Simulation summary

When the recoil ejection of H2O from the surface of initially clean a-HfO2 carrying 5.0 HBr per square nanometre (4.162 eV of recoil energy imparted along the outward normal to the entire H2O moiety, attached via 1 O–Hf bond with its O lying 3.60 Å beneath the topmost atom, 1.19 nm² simulation cell, 0 K, single run) is calculated with r2SCAN molecular dynamics (remark: may be off, as the trajectory didn't conserve energy well; a learned potential made the glass), the largest displacement of any substrate atom when the H2O fragment breaks free of the surface is 1.34 Å. We ran DD-r2SCAN on B on C's site next to a vacancy of Si in 4H-SiC [P63mc] (on the hexagonal site of Si and the quasi-cubic site of C, net spin 1 μB at charge +2 and 0 μB at charge +1, in a metastable form at charge +1) (remark: it has rearranged away from the named sites; a lower state was found; one charge is never the lowest (negative U); the same atoms are lower as another defect; such values missed their lab check) and found that its reorganisation energy λ for q = +2, starting at the q = +1 equilibrium geometry is 0.33 eV, its SHR in charge state +2, from the geometry of charge state +1 is 5.2, its effective phonon energy at charge +2, +2/+1 configuration coordinate is 54 meV, its reorganisation energy λ for q = +1, starting at the q = +2 equilibrium geometry is 0.39 eV, its SHR in charge state +1, from the geometry of charge state +2 is 6.1 and its effective phonon energy at charge +1, +2/+1 configuration coordinate is 57 meV. We ran rev-vdW-DF2 on the band of the antisymmetric Si-C stretch of CH3 bonded to Si (mixed with the rock of CH3 bonded to Si; one mode per cell) at the reacting site after the step O-H* + SiMe3(NMe2) → O-SiMe3* + HNMe2 on α-cristobalite SiO2(101) surface with 4.9 single silanol groups per nm² (1.6 nm² surface cell) (remark: the product may have lower forms) and found that its average length of the bonds undergoing the stretching vibration is 1.872 Å. We ran DFT (PBEsol) on the band of the Si-F stretch of F bonded to Ru and Si (mixed with the Si-F stretch of F bonded to Si; one mode per cell) at the reacting site before the step F* + SiF3* → SiF4 (earlier: SiF4 dissociates at its bond to F) on Ru(0001) (clean) (1.0 nm² surface cell) (remark: such values missed their lab check in r2SCAN+rVV10) and found that its harmonic frequency is 694 cm^-1. We ran r2SCAN ΔSCF on a Ga atom (neighbours O at 1.83, 1.86 and 1.87 Å; H at 1.55 Å; nearest metal Ga at 3.04 Å; 1.55 Å from the defect) at an O vacancy with one H 2.9 Å away (charge -1; as H on metal; the missing O was bonded to 3 Ga; the metals nearest to the vacant site are Ga at 1.3 Å, Ga at 1.6 Å, Ga at 2.6 Å, Ga at 3.5 Å and Ga at 3.5 Å) in glassy Ga2O3 (remark: not checked against measurements; a learned potential made the glass; metals trap two of the electrons; without the cell's charged background, about 0.2 eV higher per unit of positive charge) and found that its Ga 2p XPS binding energy shift vs. the mean over Ga atoms in the defect-free film is -0.05 eV. We ran HSE06 ΔSCF on r2SCAN+rVV10 geometries on a Cl atom (in Cl4H3N2Si2; bonded to Si; one of 4 alike) of the adsorbed product of the step N-Si(SiCl3)Cl2* + N2H4 → N-Si(SiCl3)Cl(NHNH2)* + HCl (earlier: Si2Cl6 binds at N-H and loses Cl as HCl; SiCl3 = trichlorosilyl) on β-Si3N4(0001) (6.0 NH2/nm², 6.0 NH/nm²) (surface coverage 0.67 nm⁻²) (remark: not checked against measurements; the product may have lower forms) and found that its Cl 2p3/2 XPS chemical shift referenced to the Cl atom bonded to Si in the free Si2Cl6 molecule is -1.81 eV. We ran r2SCAN+rVV10 on a C atom (in C11H24N3Zr; bonded to H, 2 C and Zr; one of 5 alike) of reacted ZrCp(NMe2)3 (turned into C11H24N3Zr (with H from the slab, on O)) on surface-hydroxylated anatase TiO2(001) (4.7 OH_t/nm²) (surface coverage 0.78 nm⁻²) (remark: the real surface's full reconstruction is left out; other products may be lower) and found that its C-H bond distance is 1.08 Å, its smallest bonded C–C distance is 1.41 Å, its maximum bond distance r_max(C–C) is 1.42 Å, its C-Zr bond distance is 2.52 Å and its z − z(top heavy atom of the adsorbate-free surface) is 3.7 Å. When a single tungsten adatom on Mo(110) whose surface layer is a quarter Sb is calculated with DFT (PBEsol) (remark: the same calculation in r2SCAN+rVV10 missed its lab check on metal adatoms; the adatom is metastable, as it's lower once it enters or rearranges the surface; the adatom is partly embedded, or the surface buckles under it; the added element's arrangement is assumed), the adatom binding energy relative to the free atom (negative = bound) is -6.106 eV. When CF2 adsorbed on hydroxylated α-Al2O3(0001), with 5.1 terminal OH and 5.1 bridging OH per nm² (coverage 0.73 per nm², reacted: CHF2 (with H from the surface, on O)) is calculated with HSE06-D3//r2SCAN+rVV10 (remark: not checked against measurements; other products may be lower), the reactive adsorption energy E_ads vs. gas-phase adsorbate (more negative = stronger binding) is -3.18 eV. When the band of the antisymmetric deformation of SnH3 bonded to Si (2 modes per cell) at the reacting site after the step SnH4(g) → SnH3* + H* (at two bonded surface atoms (bare Si and bare Si)) on otherwise H-covered Si(110) (1.3 nm² cell) is calculated with DFT (PBEsol) (remark: not checked against measurements; the product may have lower forms), the IR band intensity per simulation cell (electric field along the surface normal) is 2.4 km/mol. We ran r2SCAN+rVV10 with HSE06 band edges on interstitial Ta in rhombohedral Bi2Se3 [R-3m] (remark: a lower state may be missing; spin-orbit coupling matters here, and is left out; less sure for a partly filled d or f shell; a charge may not be stable; this method missed its lab check) and found that its E(4+/3+) - E_VBM is 0.66 eV and its E_CBM - E(4+/3+) is 0.15 eV.